Within PET-OMAD-S (machine-learned potential), Cd6S5Se (space group R3m) (remark: without LO-TO splitting) is found to have a top zone-centre optical mode of 291 cm⁻¹.
TiMo4AlC2 (space group P-6m2) was studied in DFT-HSE06, where its V/N equals 13 Å³/atom.
Ag2ScSn (space group P4/mmm) was studied in PET-OMat-S (machine-learned potential), where its V/N equals 20 Å³/atom.
Within DFT-PBEsol, BaLaF5 (space group C2/c) (remark: doubtful) is found to have a hole effective mass (harmonic mean over directions) of 2.422 mₑ.
Within DFT-PBEsol, BeZnSe2 (space group P3m1) (-1.5% uniaxial strain along [0001]) is found to have an E(ε) − E(0) of 1.994 meV per atom and a uniaxial stress (tension positive) of -2.117 GPa.
ZrCl3Br (space group Pmn21) was studied in MACE-MPA-0+D3(BJ) (machine-learned potential) (remark: without LO-TO splitting), where its top zone-centre optical mode equals 408 cm⁻¹.
Within SevenNet-0 (machine-learned potential), CdAgBi (space group P6_3mc) (on the lattice of SrAgBi) is found to have a softest optical mode frequency at q = 0 (negative if unstable) of 15.07 cm⁻¹.
Within PET-OMAD-S (machine-learned potential), Zn2MoO5 (space group C2) (at 6 GPa) is found to have a softest optical mode frequency at q = 0 (negative if unstable) of 120.2 cm⁻¹.